Simulation summary

Calculations on the surface reaction RuCl4* + H* ⟶ RuCl3* + HCl* over Al-terminated RuAl(100) with 16.7 nm⁻² of preadsorbed H (1.07 nm² cell) with rev-vdW-DF2 (remark: this method missed its lab check on clean surfaces' barriers; the layer rearranges into a higher form than its reference, and a lower one may exist; it may split as it lands; the barrier may be too high, as the path starts above the reactants' lowest state; only an estimate, as no saddle converged; further bonds break past the saddle) yield an activation energy relative to the separately adsorbed reactants of 4.09 eV.
Calculations on the reaction Ru(acac)2(CO)2* + O* → Ru(acac)2(CO)* + CO2* on Ru(10-11) (acac: acetylacetonate) with r2SCAN+rVV10//rev-vdW-DF2 (remark: the same calculation in rev-vdW-DF2 missed its lab check; the barrier may be far too high, as the path may not begin at the reactant's lowest pose; only an estimate, as no saddle converged) yield an activation energy relative to the separately adsorbed reactants of 1.99 eV.
Calculations on Ir(CH2CHCH2)3* + H* → Ir(CH2CHCH2)2* + CH3CHCH2* on Ir(211) (5.5 H/nm² precoverage) (1.82 nm² cell) with rev-vdW-DF2 (remark: this method missed its lab check on clean surfaces' barriers; only an estimate, as no saddle converged) yield an activation energy relative to the separately adsorbed reactants of 1.13 eV.
With RPBE//rev-vdW-DF2, we obtain for RhCl(PF3)2* + H* → Rh(PF3)2* + HCl* on Rh(111) (5.1 H/nm² precoverage) (1.57 nm² cell) (remark: it may split as it lands; the barrier may be too low, as DFT didn't follow the whole path; DFT didn't follow the whole path) an activation energy relative to the separately adsorbed reactants of 0.79 eV.